First-principles data

| crystal | space group | system | method | remark | result | experiment |
|---|---|---|---|---|---|---|
| Sr2RuFeO6 | P4/mmm | - | GGA-PBE | - | net magnetic moment μ 0.44 Bohr magnetons per atom | - |
| MnNiF4 | Cmmm | -1% biaxial strain in the (001) plane | PET-OMat-S (machine-learned potential) | - | total energy per atom referenced to zero strain 1.136 meV per atom; average in-plane normal stress (+ tensile, − compressive) -1.462 GPa | - |
| InAl5N5As | P3m1 | - | MACE-MPA-0 (machine-learned potential) | - | heat of formation -0.92 eV atom⁻¹ | - |
| CdH2O2 | - | sheet | GGA-PBEsol | - | VBM depth below vacuum 4.28 eV | - |
| Ge4SSe2Te | Pm | - | DFT-LDA | doubtful | electron effective mass m* 0.24 m_e | - |
| GeSc2TiO6 | R3 | +1% biaxial strain in the (0001) plane | DFT-LDA | doubtful | hole conductivity effective mass (directional harmonic mean) 6.324 m_e | - |
| rock-salt LaN | Fm-3m | - | GGA-PBEsol | - | polycrystalline longitudinal sound velocity 5.729 km/s; S-wave velocity of the polycrystalline material 3.248 km/s; θD from elastic constants 407.1 K | Debye temperature 300 K (B1, calorimetric, computed per mole of metal atoms, not per mole of all atoms, low-temperature specific heat) |
| Zr3W2Si3 | P63/mcm | - | PET-OMat-S (machine-learned potential) | - | lowest optical phonon frequency at Γ (imaginary shown as negative) 77.69 1/cm | - |